DFT results

- tetragonal Fe7Ga [I4/mmm], (001) facet: r²SCAN E_surf 2.03 J/m²
- rhombohedral CdGaSbTe [R3m]: r²SCAN lattice contribution to the thermal conductivity along a at room temperature (Boltzmann transport, r2SCAN functional) 7.90 W m-1 K-1, κL along b at room temperature (r2SCAN, phonon BTE) 7.90 W m-1 K-1, lattice thermal conductivity along the c axis at room temperature (BTE, r2SCAN) 6.16 W m-1 K-1, Λ at κ_cum/κL = 0.5 (r2SCAN phonon BTE, 300 K) 60.2 nm, Tr(κL)/3 of the isotopically pure material at room temperature (BTE, r2SCAN functional) 7.47 W m-1 K-1, four-phonon contribution to the total scattering rate of heat-carrying phonons at room temperature (BTE, r2SCAN) 19.6 %